First-principles data

## single Cu adatom on a 2-ML pseudomorphic Co film on Cu(100)
transition-state theory on r2SCAN+rVV10 with PBEsol's prefactor results
remark: not checked against measurements; the added element's arrangement is assumed
surface-diffusion hop rate per path, lowest-barrier direction, 25 °C: 6400 s⁻¹
surface-diffusion hop rate per path, lowest-barrier direction, 100 °C: 350000 s⁻¹
surface-diffusion hop rate per path, lowest-barrier direction, 250 °C: 3.5e+07 s⁻¹
surface-diffusion hop rate per path, lowest-barrier direction, 400 °C: 4.4e+08 s⁻¹